Computed values

formula, space group, functional, average interband dielectric loss factor ε″ over the 800–2500 nm band
Ru2SnP, Pmmn, r2SCAN, 30